We ran r²SCAN on the (11-20) surface of Zr4InGeN2 (space group P-6m2) (6.5 Å film) and found that its density of states within about 0.2 eV of the Fermi level is 0.521 states/eV per atom.
When Cd1 Ce2 Pd2 (100) (space group P4/mbm, No. 127) (t_film = 7.7 Å) is calculated with GGA-PBEsol, the density of states within about 0.2 eV of the Fermi level is 3.110 states/eV per atom, the spin polarisation near the Fermi level is 63.34 % and the largest spin moment on one atom is 0.969 μB.
We ran HSE06 on a (001)-oriented film of Fe1 Ni2 (~9 Å thick, outermost Fe replaced by Pt) and found that its density of states within about 0.2 eV of the Fermi level is 0.230 states/eV per atom, its spin polarisation near the Fermi level is -11.64 % and its largest spin moment on one atom is 3.397 μB.
When a free-standing 2D crystal of Br1 I1 Sc1 (space group P2₁/m, No. 11) (thickness of 2 layers) is calculated with LDA (remark: doubtful: the cells may differ in a second way, such as a distortion that only some of them made, so their differences needn't come from the stated change), the density of states within about 0.2 eV of the Fermi level is 0.731 states/eV per atom.
We ran r²SCAN+D3(BJ) on SrAuP (space group I41md) and found that its density of states within about 0.2 eV of the Fermi level is 0.202 states/eV per atom.
When Co1 Ir1 (10-10) (space group P-3m1, No. 164) (t_film = 9.2 Å) is calculated with HSE06, the density of states within about 0.2 eV of the Fermi level is 0.514 states/eV per atom, the spin polarisation near the Fermi level is -9.64 % and the largest spin moment on one atom is 2.234 μB.
When the (11-20) surface of GdAl2Si2 (space group P-3m1) (4.2 Å film) is calculated with EV93, the density of states within about 0.2 eV of the Fermi level is 0.423 states/eV per atom, the spin polarisation near the Fermi level is -6.46 % and the largest spin moment on one atom is 6.783 μB.
When Cu2 Ge1 S1 Se2 (100) (space group Imm2, No. 44) (t_film = 11.7 Å) is calculated with mBEEF, the density of states within about 0.2 eV of the Fermi level is 0.405 states/eV per atom.
We ran r²SCAN+SOC on the (0001) surface of AuAl (space group P63/mcm) (7.1 Å film) (remark: doubtful) and found that its density of states within about 0.2 eV of the Fermi level is 0.394 states/eV per atom.
We ran SOGGA on the (001) surface of YCoAl2 (space group Cmcm) (7.0 Å film) and found that its density of states within about 0.2 eV of the Fermi level is 0.553 states/eV per atom.
When Al1 Au2 Ti5 (100) (space group I4/mmm, No. 139) (t_film = 4.0 Å) is calculated with HSEsol, the density of states within about 0.2 eV of the Fermi level is 0.938 states/eV per atom.
We ran r²SCAN on Rh3 Ru1 (110) (space group P4/mmm, No. 123) (t_film = 5.7 Å) and found that its density of states within about 0.2 eV of the Fermi level is 1.413 states/eV per atom.